First-principles data

Calculations on CuIrS<sub>2</sub> (space group P2/m, monoclinic) with vdW-DF2 (remark: doubtful: it includes the strain energy of another functional's geometry) yield a formation energy per atom of -0.3 eV atom⁻¹. Calculations on Sr<sub>5</sub>TaSb<sub>3</sub>O<sub>15</sub> (space group P3m1, trigonal) with MACE-MPA-0 (machine-learned potential) yield a formation energy per atom of -2.5 eV atom⁻¹.